DFT results

- NiLaY$_2$ (P4mm): HISS computed energy band gap 0.00 eV